DFT results

Ni$_{10}$SnSiSe$_{4}$ [No. 65], -0.8% uniaxial strain along [001] | r²SCAN+rVV10 | atomic volume: 14.6 Å³ per atom
NiAg$_{3}$ [No. 129] | PET-OMat-S (machine-learned potential) (remark: without LO-TO splitting) | ω$_{max}$(Γ): 236 cm-1
Ge2H12B2N2 [P21/c] | rVV10 | atomic volume: 9.6 Å³ per atom
FeB-type TiSi, +3% shear strain between [010] and [001] | r2SCAN | mean nearest-neighbour distance: 2.459 Å | shortest Ti nearest-neighbour distance: 2.553 Å | longest Ti bond length in the first coordination shell: 2.753 Å